First-principles data

clean C54-TiSi2(001), surface Si atom (bonded to 2 Si and 4 Ti, and to Si of the adsorbate; 0.1 Å above the adsorbate-free surface's top heavy atom) beside reacted SiMe3F (split into C3H9Si (on Si and Ti) and F (on Ti)), adsorption density 0.64 nm⁻² / PBEsol ΔSCF on r2SCAN+rVV10 geometries (remark: its lab check passed, but had no case like this; the thin slab distorts; the surface is metastable, as it has a lower form; other products may be lower) / Si 2p3/2 core-level binding energy (CLBE, Fermi-level reference, aligned to one measured peak): 99.26 eV / Si 2p3/2 chemical shift referenced to the substrate's own Si 2p3/2 line: 0.10 eV
O vacancy near the interface of an amorphous HfO2 layer on a MoS2 monolayer, 3.1 Å into the amorphous HfO2 from interface 1, total charge +2, reaction: among the atoms of H in the O vacancy + H on a nearby anion, a step that breaks O-H and forms Hf-H, O-H and O-H / r2SCAN+rVV10 (remark: one path at one site in one model; a more direct path may be much lower; only H's modes are counted, with one too many at the saddle; not checked against measurements) / change in forward barrier height due to zero-point energy, for hydrogen: -0.081 eV / zero-point correction to the forward migration or reaction barrier for ²H: -0.058 eV / zero-point correction to the reverse barrier with hydrogen: -0.030 eV / zero-point vibrational energy correction to the reverse activation barrier, deuterium isotope: -0.021 eV / zero-point energy contribution to ΔE of reaction, with hydrogen: -0.051 eV / reaction-energy shift from zero-point motion for ²H: -0.036 eV
zinc-blende GaAs [F-43m], Ga on As's site next to O on As's site, charge 0, spin 1/2, about C1 symmetry, nucleus: Ga with 1 Ga at 2.37 Å and 3 As at 2.46 to 2.48 Å, 2.37 Å from the atom with the most spin / PBEsol on HSE06 geometries / Voronoi spin population of the atom: 0.005 electrons
AlHBr2(ads) → AlHBr(ads) + Br(ads) on Al-terminated D023-ZrAl3(110) / rev-vdW-DF2 / Al-Br bond length in the transition state (breaking bond): 2.95 Å / magnitude of the TS imaginary frequency with the slab atoms held fixed: 51 cm^-1 / total net Bader charge of the adsorbed species in the TS geometry: -1.31 e / ΔE_ZPE‡ for the forward reaction: -0.01 eV
polar orthorhombic (Pca21) ZrO2 with Ho on 18.8% of the cation sites and compensating vacancies on 4.69% of the O sites, stress-free, one quasi-random Zr26Ho6O61 cell, single domain, axis 1 the long one and 3 along the polarization as counted from fluorite / r2SCAN+rVV10 (remark: not checked against measurements; the polar phase is strongly distorted; a more distorted form of the stress-free polar phase is lower) / elastic constant C44: 64 GPa / elastic constant C55: 55 GPa / elastic constant C66: 74 GPa
rutile TiO2 [P42/mnm], Mo on Ti's site, net spin 0 μB at charge +2 and 1 μB at charge +1 / DD-r2SCAN (remark: depends on the cell's size; from an extrapolated curve; such barriers missed their lab check, and real ones can be far lower) / classical barrier for electron capture at charge state +2 (configuration-coordinate diagram): 0.01 eV
regular Si-Si bond with added F near the interface of SiO2 on Si0.5Ge0.5(001) strained to Si, 1.6 Å deep in Si0.5Ge0.5, measured from interface 1 / HISS (remark: one site in one model; a metastable level in HSE06; the passivant doesn't stay bonded at the defect; its depth differs with its charge; the same calculation in HSE06 missed its lab check) / Fermi level position above the Si0.5Ge0.5 VBM where the stable charge state changes between +1 and 0: 0.66 eV / Fermi level position above the Si0.5Ge0.5 VBM where the stable charge state changes between 0 and -1: 0.58 eV
gas-phase ion-pair formation e⁻ + GeMe3(NiPr2) → GeMe3⁻ + NiPr2⁺ (rearranged) + e⁻ / PBE0-D3(BJ)//ωB97X-D3(BJ) (remark: not checked against measurements) / thermochemical onset at 0 K: 6.50 eV
bare Ru(0001), band of the W-F stretch of F bonded to Ru and W (2 modes per cell) at the reacting site after the step WF4* → WF3* + F* (earlier: WF6 dissociates at its bond to F, then the fragment gives F to the face), 1.0 nm² cell / PBEsol (remark: such values missed their lab check in r2SCAN+rVV10; the product may have lower forms) / harmonic freq. (intensity-weighted avg.): 503 cm^-1
diamond-cubic Ge [Fd-3m], S on Ge's site next to interstitial O, at the measured lattice, charge +1, Cs symmetry, local vibrational mode: the highest of 3, an asymmetric Ge-O-Ge stretch / PBEsol (remark: the cell may be too small) / harmonic vibrational frequency (64-site supercell, single k-point): 806 cm^-1
CuAl2 (copper dialuminide) [No. 140], vacancy-mediated La diffusion, occupying the Al lattice site, associated with a missing Al atom / RPBE on r2SCAN geometries (remark: the same calculation in r2SCAN missed its lab check; an upper bound) / diffusion activation energy at constant vacancy concentration: 0.46 eV
a-InGaO (In:Ga = 2:1), Ga atom (with a share of the trapped electrons; neighbours O at 1.90, 1.92 and 1.92 Å; nearest metal Ga at 2.60 Å; 2.77 Å from the defect) at an O vacancy holding one H (charge -1; as H on metal; the missing O was bonded to 1 In and 2 Ga; nearest metals Ga at 1.8 Å, Ga at 2.0 Å, In at 2.4 Å, Ga at 2.8 Å and In at 3.1 Å) / r2SCAN (remark: such values missed their lab check; a learned potential made the glass; it may ionize in a larger cell; metals trap two of the electrons, and in HSE06 such forms are almost never as stable as charge +1; the sign means little, as η is near 1) / C_Q (e²qQ/h) of ⁷¹Ga: 16.0 MHz / quadrupolar asymmetry parameter ηQ: 0.99
alpha-quartz silica, O vacancy paired with an O vacancy, spin-polarized, total moment 0 μB at charge state +2 and 1 μB at charge state +1 / HISS (remark: one charge is never the lowest (negative U); an unsure charge correction; other motions may carry the capture; the carrier changes its orbital on the way; such barriers missed their lab check, and real ones can be far lower) / electron capture barrier from Marcus theory (initial charge state +2): 1.20 eV
rutile SnO2 [P42/mnm], Cr on Sn's site, charge -1, spin 3/2, about D2h symmetry, nucleus: Sn with 6 O at 2.04 to 2.09 Å, 3.15 Å from the atom with the most spin, mean of 2 alike / HSE06 / Voronoi spin population of the atom: 0.005 electrons / s-orbital spin population in the atom's PAW sphere: 0.007 electrons / p-projected spin magnetization within the atom's PAW sphere: 0.002 electrons
ligand redistribution MoO2F2(g) + BCl3(g) → MoO2ClF(g) + BCl2F(g) / ωB97M-V//ωB97X-D3(BJ) (remark: not checked against measurements) / enthalpy of reaction at 298 K: -59.0 kJ mol⁻¹ / free enthalpy of reaction ΔrG at 100 °C and 1 bar: -64.6 kJ mol⁻¹ / free enthalpy of reaction ΔrG at 200 °C and 1 bar: -66.0 kJ mol⁻¹ / free enthalpy of reaction ΔrG at 300 °C and 1 bar: -67.4 kJ mol⁻¹ / free enthalpy of reaction ΔrG at 400 °C and 1 bar: -68.8 kJ mol⁻¹
elementary step SiH3CH3* → SiH2CH3* + H* on the Si termination of Mo3Si(110) at 17.7 nm⁻² Mo precoverage, supercell area of 1.35 nm² / optB88-vdW//rev-vdW-DF2 (remark: the same calculation in rev-vdW-DF2 missed its lab check on clean surfaces' barriers; no saddle, as the path falls straight to the products; a reactant or product has no intact minimum; further bonds break past the saddle) / highest energy on the proposed pathway, relative to the vapour-phase reactant: -1.19 eV